Computed values

formula & symmetry & system & method & remark & result \\
\hline
SiF$_{2}$N(CH$_{3}$)$_{2}$_ad → N(CH$_{3}$)$_{2}$_ad + SiF$_{2}$_ad on NiSi(010) (Ni/Si-term., b < a < c) & - & - & rev-vdW-DF2 & not checked against measurements & ΔE$_{r}$ (each adsorbed species calculated separately) 0.12 eV \\
β-Ga2O3 & C2/m & F on O's site next to Li on Ga's site, charge +2, spin 3/2, on the Ga site with 4 O at a mean 1.84 Å and the O site with 4 Ga at a mean 2.01 Å, about Cs symmetry, nucleus: F with 1 Li at 1.79 Å and 1 Ga at 2.10 Å, part of the defect, 3.24 Å from the atom with the most spin & HSE06 & the ground state is unsure; in a test radical the isotropic part was over 25% off the all-electron value & ¹⁹F isotropic hyperfine interaction A$_{iso}$ -4.50 MHz; anisotropic ¹⁹F hyperfine constant b (A∥ = a + 2b) 1.95 MHz \\
a-Ga-Zn-O (cation ratio Ga:Zn = 1:5) & - & Ga atom (bonded to 4 O; 3.99 Å from the defect) at an O vacancy holding one H (charge -1; as H on metal; the missing O was bonded to 1 Ga and 3 Zn; nearest metals Ga at 1.7 Å, Zn at 1.8 Å, Zn at 2.3 Å, Zn at 2.6 Å and Zn at 3.1 Å) & LAK on r²SCAN geometries & such values missed their lab check; a learned potential made the glass; it may ionize in a larger cell; metals trap two of the electrons, and in HSE06 such forms are almost never as stable as charge +1 & NQCC C_Q for Ga-71 -13.4 MHz \\
silicon nitride & - & recoiling N atom, β-Si$_{3}$N$_{4}$-type, C3-axis site, 3 Si neighbours, 182-atom cell, 0 K, knock-on aimed about 3° off one bond, toward its partner, 3° from the nearest bonded-neighbour direction, 87° to the c axis, miss distance 0.1 Å to the Si atom 1.7 Å ahead & r²SCAN molecular dynamics & not checked against measurements; a lower window of damage may have been missed & TDE for any surviving defect 49.1 eV \\